| crystal | symmetry | case | theory | result |
|---|---|---|---|---|
| trigonal NiAgPd$_2$In$_2$ | P3m1 | lattice parameters set to NiAgCu$_2$In$_2$ values | WC | N(E) within ~0.2 eV of E$_F$ 0.425 states/eV per atom |
| tetragonal Mg$_3$LiAg$_2$ | P4/mmm | - | WC | N(E) within ~0.2 eV of E$_F$ 0.325 states/eV per atom |
| rhombohedral NiCu$_2$Sn$_4$ | R$\bar{3}$m | (0001) biaxial strain, ε = -3% | r2SCAN meta-GGA | N(E) within ~0.2 eV of E$_F$ 0.374 states/eV per atom; strain energy 18.36 meV/atom; average in-plane stress (σ$_{xx}$ + σ$_{yy}$)/2 (tensile > 0) -5.112 GPa |
| rhombohedral AgSn$_2$Sb | R$\bar{3}$m | -1.5% biaxial strain parallel to (0001), zero out-of-plane strain | vdW-DF3-opt2 | N(E) within ~0.2 eV of E$_F$ 0.417 states/eV per atom; Fermi-surface average of v$_F$ 9.646 10⁵ m/s |
| rhombohedral BaHgZn$_2$ | R3m | - | GGA-PBEsol | N(E) within ~0.2 eV of E$_F$ 0.747 states/eV per atom; Fermi-surface average of v$_F$ 4.244 10⁵ m/s; shear modulus (VRH average) 15.67 GPa; Hill Young's modulus E$_H$ 41.89 GPa; C11 78.72 GPa; C12 32.34 GPa |
| rhombohedral V$_3$Cr$_3$Ge$_2$ | R32 | - | TPSS | N(E) within ~0.2 eV of E$_F$ 0.495 states/eV per atom |
| trigonal BaIrPtO$_6$ | P312 | (0001) biaxial strain, ε = +1% | GGA-PBEsol | N(E) within ~0.2 eV of E$_F$ 0.718 states/eV per atom; DOS spin polarization near E$_F$ 10.16 %; maximum atom-resolved spin moment 0.647 μ_B |
| MnPt2Ni4 | C2/m | - | r2SCAN meta-GGA | N(E) within ~0.2 eV of E$_F$ 0.810 states/eV per atom; DOS spin polarization near E$_F$ -62.22 %; maximum atom-resolved spin moment 3.958 μ_B |
| trigonal Al$_2$Au$_2$Sn | P3m1 | lattice parameters set to Ga$_2$Au$_2$Sn values | DFT-LDA | N(E) within ~0.2 eV of E$_F$ 0.421 states/eV per atom |
| tetragonal CuMoFe$_2$Pt$_4$ | P4/mmm | (001) biaxial strain, ε = -0.75% | r2SCAN meta-GGA | N(E) within ~0.2 eV of E$_F$ 0.528 states/eV per atom; DOS spin polarization near E$_F$ -20.63 %; maximum atom-resolved spin moment 3.261 μ_B; strain energy 1.872 meV/atom; average in-plane stress (σ$_{xx}$ + σ$_{yy}$)/2 (tensile > 0) -2.707 GPa |
| rock-salt titanium monocarbide | - | uniaxial strain ε = -0.5% along [110] | r2SCAN meta-GGA | N(E) within ~0.2 eV of E$_F$ 0.126 states/eV per atom; strain energy 0.360 meV/atom; applied uniaxial stress (σ > 0 for tension) -2.229 GPa |
| monoclinic In$_3$AlN$_2$As$_2$ | Cm | - | vdW-DF-cx | N(E) within ~0.2 eV of E$_F$ 0.051 states/eV per atom |
| Ti4Mo3 | Cm | +1% biaxial strain in the (010) plane | HSE12 | N(E) within ~0.2 eV of E$_F$ 0.684 states/eV per atom |
| V5Ir | Cmmm | at 4 GPa | vdW-DF-C09 | N(E) within ~0.2 eV of E$_F$ 0.769 states/eV per atom |
| BaCa2Cu2Al2 | R-3m | - | GGA-PBEsol | N(E) within ~0.2 eV of E$_F$ 0.772 states/eV per atom |
| tetragonal Au$_5$GaP | P4/mmm | - | optB88-vdW | N(E) within ~0.2 eV of E$_F$ 0.346 states/eV per atom |